First-principles data

1. Q³ α-cristobalite SiO2(101) surface (4.9 SiOH nm⁻²), band of the umbrella of CH3 bonded to O (one mode per cell) at the reacting site after the step O-H* + SiMe3(OMe) → O-SiMe2(OMe)* + CH4, 1.6 nm² surface cell: r2SCAN+rVV10 (remark: such values missed their lab check in r2SCAN+rVV10; the product may have lower forms) harmonic frequency ω 1471 cm^-1, harmonic frequency with H replaced by D 1111 cm^-1
2. gaseous Te(OEt)2, name: diethoxotellurium: binary-encounter-Bethe (BEB) theory on Hartree-Fock orbitals with an ωB97M-V threshold (remark: this method missed its lab check) maximum total electron-impact ionization cross section 18.0 Å²
3. regular Hf-O bond near the interface of HfO2/nitrided SiO2 on Si(001), 1.1 Å into the amorphous SiO2 from interface 2, the first interface of SiO2 with HfO2, total charge 0, reaction: Hf-O + HF → Hf-F + H-O: RPBE (remark: one path at one site in one model; may include a change elsewhere in the stack; no saddle lies above both ends; not checked against measurements) activation energy of the forward reaction 1.99 eV
4. amorphous Si2N2O with 1.7 NH2, 3.4 OH and 3.4 NH per nm², Hf atom (bonded to 4 Br, and to 2 N of the surface) of intact adsorbed HfBr4, coverage 0.85 per nm²: HSE06 ΔSCF on r2SCAN+rVV10 geometries (remark: its lab check passed, but had no case like this; one small patch, and a learned potential made the glass; the surface is metastable, as it has a lower form; its calibration, in a metal, may not carry over; less sure for a transition metal in a compound) BE(Hf 4f7/2) relative to E_vac of the surface prior to adsorption (single-line experimental calibration) 22.13 eV